Simulation summary

At the r2SCAN+rVV10 on rev-vdW-DF2 geometries level, an ordered monolayer of the thiol C4H10S (R-SH → RS* + ½ H2, R = butyl) on clean W(110) (1-molecule cell, 4.72 molecules/nm²) (remark: this kind of calculation missed its lab check; such changes were mostly too negative) shows a work function shift relative to the uncoated surface of -2.11 eV. At the BEEF-vdW on rev-vdW-DF2 geometries level, an ordered monolayer of the amine C6H7N (R-NH2 → RNH2*, R = phenyl) on adsorbate-free TiN(100) (2-molecule cell, 3.2 molecules/nm²) (remark: this kind of calculation missed its lab check; such changes were mostly too negative) shows a work function shift relative to the uncoated surface of -0.80 eV. At the BEEF-vdW on rev-vdW-DF2 geometries level, an ordered monolayer of C6H6O (R-OH → RO* + H*, R = phenyl, H* on a surface anion) on bare α-Al2O3(0001) (5.11 molecules per nm², 2 per cell) (remark: this kind of calculation missed its lab check; such changes were mostly too negative) shows a work function shift ΔΦ on coating (vacuum-level step, excluding band bending) of 1.63 eV. According to optB88-vdW on rev-vdW-DF2 geometries, an ordered monolayer of the alkyne C14H26 (R-C≡CH → RCC* + ½ H2, R = dodecyl) on clean Cu(100) (2-molecule cell, 5.26 molecules/nm²) (remark: this kind of calculation missed its lab check; such changes were mostly too negative; noisy by about 0.05 eV) has a work function shift relative to the uncoated surface of -1.93 eV. According to rev-vdW-DF2, an ordered monolayer of the phosphonic acid C18H39O3P (R-PO(OH)2 → RPO3* + H2, R = octadecyl) on bare Mo(110) (4.77 molecules per nm², 1 per cell) (remark: this kind of calculation missed its lab check; such changes were mostly too negative) has a work function shift relative to the uncoated surface of -1.32 eV. According to rev-vdW-DF2, an ordered monolayer of the aminosilane C10H16F9NSi (O-H* + R-SiMe2(NMe2) → O-SiMe2R* + HNMe2, R = 1H,1H,2H,2H-perfluorohexyl) on SiO$_{2}$(101) (α-cristobalite, 4.9 single Si-OH/nm²) (2-molecule cell, 2.45 molecules/nm²) (remark: this kind of calculation missed its lab check; such changes were mostly too negative) has a work function shift ΔΦ on coating (vacuum-level step, excluding band bending) of 0.17 eV. At the r2SCAN+rVV10 on rev-vdW-DF2 geometries level, an ordered monolayer of the carboxylic acid C13H23F3O2 (R-COOH → RCOO* + H*, R = 12,12,12-trifluorododecyl, H* on a surface anion) on clean monoclinic HfO$_{2}$($\bar{1}$11) (1-molecule cell, 2.29 molecules/nm²) (remark: this kind of calculation missed its lab check; such changes were mostly too negative) shows a work function shift ΔΦ on coating (vacuum-level step, excluding band bending) of -1.15 eV. At the r2SCAN+rVV10 on rev-vdW-DF2 geometries level, an ordered monolayer of the phosphonic acid C12H11O3P (R-PO(OH)2 → RPO3H* + H*, R = biphenyl-4-yl, H* on a surface anion) on pristine (101) face of TiO$_{2}$ in the anatase structure (1-molecule cell, 2.58 molecules/nm²) (remark: this kind of calculation missed its lab check; such changes were mostly too negative) shows a work function shift ΔΦ on coating (vacuum-level step, excluding band bending) of -1.82 eV. At the rev-vdW-DF2 level, an ordered monolayer of the thiol C11H24S (R-SH → RS* + ½ H2, R = undecyl) on bare Au(111) (5.49 molecules per nm², 2 per cell) (remark: this kind of calculation missed its lab check; without the metal adatoms that real thiolates bind; such changes were mostly too negative; without the herringbone reconstruction) shows a work function shift relative to the uncoated surface of -1.51 eV. According to rev-vdW-DF2, an ordered monolayer of the amine C10H6F17N (R-NH2 → RNH2*, R = 1H,1H,2H,2H-perfluorodecyl) on adsorbate-free Cu$_{2}$O(111) (2-molecule cell, 2.15 molecules/nm²) (remark: this kind of calculation missed its lab check; such changes were mostly too negative; a non-stoichiometric surface may be more stable; includes a rearrangement of the surface) has a work function shift ΔΦ on coating (vacuum-level step, excluding band bending) of -1.23 eV. At the BEEF-vdW on rev-vdW-DF2 geometries level, an ordered monolayer of the thiol C6H6S (R-SH → RS* + H*, R = phenyl, H* on a surface anion) on clean monoclinic WO$_{3}$(001) (1-molecule cell, 1.84 molecules/nm²) (remark: this kind of calculation missed its lab check; such changes were mostly too negative; protons moved, so the layer isn't quite the equation's product) shows a work function shift ΔΦ on coating (vacuum-level step, excluding band bending) of -1.18 eV.